## rutile TiO2 in P42/mnm, (001)-oriented surface, film thickness 7.3 Å
LDA results
surface energy σ: 2.1 J/m2
experimental value: TiO2 (rutile, P42/mnm): mean surface energy = 2.2 J/m² (calorimetry)

## Pb5S3Se2 in R-3m, (11-20) surface, 4.2 Å film
LDA results
remark: doubtful: it includes the strain energy of another functional's geometry
surface energy σ: 0.3 J/m2

## rocksalt ThN, (001)-oriented surface, film thickness 10.2 Å
r²SCAN results
surface energy σ: 1.2 J/m2

## fluorite-type CoSi2 in Fm-3m, (111)-oriented surface, film thickness 15.5 Å
PET-OMat-S (machine-learned potential) results
surface energy σ: 1.3 J/m2

## ordered Sn0.25Ge0.75Se0.5Te0.5 in Cm, (010)-oriented surface, film thickness 6.2 Å
PET-OMat-S (machine-learned potential) results
surface energy σ: 0.3 J/m2

## chalcopyrite ZnGeAs2, (110)-oriented surface, film thickness 5.9 Å
PBE results
remark: doubtful: it includes the strain energy of another functional's geometry
surface energy σ: 0.6 J/m2

## ScYAs2 in P4/mmm, (110)-oriented surface, film thickness 11.2 Å
PBE results
remark: doubtful: it includes the strain energy of another functional's geometry
surface energy σ: 0.6 J/m2

## beta-AlCo, (110)-oriented surface, film thickness 7.9 Å
WC results
remark: doubtful: it includes the strain energy of another functional's geometry
surface energy σ: 2.4 J/m2

## Si2CGe in Pmn21, (100)-oriented surface, film thickness 10.1 Å
PBEsol results
surface energy σ: 1.1 J/m2

## Cu3Ni2Co in Pmmm, (110)-oriented surface, film thickness 4.1 Å
PBE results
surface energy σ: 1.6 J/m2

## FeB-type TiSi in Pnma, (100)-oriented surface, film thickness 6.5 Å
PBE results
surface energy σ: 2.3 J/m2

## HfCoNiSi2 in P4/nmm, (100) surface, 7.4 Å film
r2SCAN+rVV10 results
remark: doubtful: it includes the strain energy of another functional's geometry
surface energy σ: 2.9 J/m2

## Al2CuNi in P4/mmm, (110)-oriented surface, film thickness 4.1 Å
optB86b-vdW results
remark: doubtful: it includes the strain energy of another functional's geometry
surface energy σ: 1.5 J/m2

## AlB2-type NbB2 in P6/mmm, (11-20) surface, 9.3 Å film
WC results
remark: doubtful: it includes the strain energy of another functional's geometry
surface energy σ: 3.0 J/m2

## Ca6AuMg in C2/m, (100) surface, 11.8 Å film
PBE results
surface energy σ: 0.4 J/m2

## rutile IrO2, (100)-oriented surface, film thickness 6.7 Å
PBE results
remark: doubtful: it includes the strain energy of another functional's geometry
surface energy σ: 1.9 J/m2

## Ga5P4As in Cm, (010) surface, 7.9 Å film
PBE results
surface energy σ: 0.7 J/m2

## MoTaN2 in Imm2, (100)-oriented surface, film thickness 4.3 Å
MACE-MPA-0 (machine-learned potential) results
surface energy σ: 2.3 J/m2

## Mo4Ta in Fmmm, (010)-oriented surface, film thickness 6.8 Å
PW91 results
remark: doubtful: it includes the strain energy of another functional's geometry
surface energy σ: 2.9 J/m2

## LaAsTe in Pnma, (010)-oriented surface, film thickness 8.3 Å
PET-OMat-S+D3(BJ) (machine-learned potential) results
surface energy σ: 1.1 J/m2

## Hf3Ge2 in P4/mbm, (100)-oriented surface, film thickness 3.6 Å
PBEsol results
surface energy σ: 2.4 J/m2

## Al2CTe in R3m, (11-20)-oriented surface, film thickness 12.7 Å
PBEsol results
surface energy σ: 0.4 J/m2

## cubic CdF2, (111)-oriented surface, film thickness 6.2 Å
WC results
remark: doubtful: it includes the strain energy of another functional's geometry
surface energy σ: 0.6 J/m2

## Ga3As2Sb in P3m1, (11-20)-oriented surface, film thickness 4.1 Å
PET-OMAD-S (machine-learned potential) results
surface energy σ: 0.5 J/m2

## CuO in P42/mmc, (101)-oriented surface, film thickness 10.1 Å
vdW-DF-cx results
remark: doubtful: it includes the strain energy of another functional's geometry
surface energy σ: 0.9 J/m2

## CuTa in R-3m, (11-20)-oriented surface, film thickness 6.9 Å
PBEsol results
surface energy σ: 2.2 J/m2

## TaLuO4 in Pc, (010)-oriented surface, film thickness 10.1 Å
r²SCAN results
surface energy σ: 1.0 J/m2

## ordered Mg0.25Zn0.75O in R3m, (11-20)-oriented surface, film thickness 6.5 Å
PBEsol results
surface energy σ: 1.1 J/m2

## Ta2O5 in Pmmn, (010) surface, 13.1 Å film
PET-OMAD-S (machine-learned potential) results
remark: doubtful
surface energy σ: 0.8 J/m2

## zincblende BSb, (110)-oriented surface, film thickness 7.5 Å
PET-MAD-S 1.6 (machine-learned potential) results
surface energy σ: 1.4 J/m2

## TiHfCN in R3m, (11-20) surface, 9.5 Å film
MACE-MPA-0 (machine-learned potential) results
surface energy σ: 2.9 J/m2

## C54 TiSi2 in Fddd, (001)-oriented surface, film thickness 6.4 Å
MACE-MPA-0 (machine-learned potential) results
surface energy σ: 1.7 J/m2